Calculated properties

Ir1 O6 Pt1 Sn1 (space group Cm); r²SCAN+rVV10 (remark: doubtful: it includes the strain energy of another functional's geometry); energy of mixing from SnPt2O6 and SnIr2O6 in the C2/m structure 3.950 meV/atom